Computed values

DB_Si (Ge2O back-bond configuration) near the Si₀.₇₅Ge₀.₂₅(001)/SiO₂/HfO₂ interface (Si₀.₇₅Ge₀.₂₅ at the in-plane lattice constant of Si), 0.4 Å into the Si0.75Ge0.25 from interface 4, the lower (001) face of Si0.75Ge0.25 against SiO2, total charge 0, reaction: Si• + HF → Si-F + H by RPBE (remark: one path at one site in one model; the released atom ends up bonded, not free; an end point may not be fully relaxed; more than one step, with one saddle converged; the path dips below its start; not checked against measurements) → forward reaction barrier 1.18 eV
reaction Co(EtCp)2* → Co(cyclo[C(CHCH3)CHCHCHCH])(EtCp)* + H* on Si-terminated CoSi2(111) precovered with 4.7 I per nm², slab cell with a surface area of 1.49 nm² by harmonic transition-state theory on rev-vdW-DF2 (remark: this method missed its lab check on clean surfaces' barriers; may be too fast, as any rise to the separated fragments isn't counted) → log10(s_r) at 300 °C, with s_r the reactive sticking coefficient without blocking by the layer -2.1
Ta (Im-3m), Cr migration by the interstitial mechanism by PBEsol on r²SCAN geometries (remark: not checked against measurements; activation energies built on it missed their lab check) → migration barrier in all three dimensions 0.26 eV
Al(CH3)2Cl adsorbed on Al/Sc-terminated Al3Sc(111) precovered with 2.5 (MeCp) per nm², slab cell with a surface area of 2.03 nm² by RPBE//rev-vdW-DF2 (remark: the same calculation in rev-vdW-DF2 missed its lab check on clean surfaces; the surface itself rearranges; the layer rearranges into a higher form than its reference, and a lower one may exist; may include a further rebuilding of the surface) → adsorption energy, with more negative values meaning stronger binding 0.68 eV
reaction N2H4* → 2 NH2* on Ru(10-15) precovered with 1.8 PhEt per nm², 1.69 nm² cell, PhEt: ethylbenzene by harmonic transition-state theory on r²SCAN+rVV10//rev-vdW-DF2 (remark: the same calculation in rev-vdW-DF2 missed its lab check on clean surfaces' barriers; any barrier to entering the layer is left out) → log10(s_r) at 300 °C, with s_r the reactive sticking coefficient without blocking by the layer 0.0
bare amorphous Al2O3, etch step *OH + *OH → *O + H2O(g) (H2O forming from OH and a neighbouring OH; once the site has reacted with 2 HF), at a site with one O that starts bonded to H at 0.97, Al at 1.86 and Al at 1.87 Å, whose 0.97 Å bond breaks, 1.11 nm² cell by HSE06-D3(BJ)//r²SCAN+rVV10 (remark: one patch of a glass that a learned potential made; the initial surface may have a lower form) → calculated electronic band gap of the thin slab prior to the step, with surface states included 5.51 eV, vacuum-aligned HOMO level of the starting slab -8.19 eV, E_LUMO − E_vac of the slab before reaction -2.68 eV
uncovered (111) face of iridium, band of the Mo-O stretch of O bonded to Ir and Mo (one mode per cell) at the reacting site after the step MoOCl4 → MoOCl3* + Cl*, 1.0 nm² per periodic cell by rev-vdW-DF2 (remark: not checked against measurements; the product may have lower forms) → absolute IR intensity A per cell (E-field perpendicular to the surface) 0.1 km/mol
the reaction SiFI3* → SiI3* + F* on Si-terminated Mo5Si3(110) by RPBE//rev-vdW-DF2 (remark: not checked against measurements) → ΔE_r (each adsorbed species calculated separately) -0.54 eV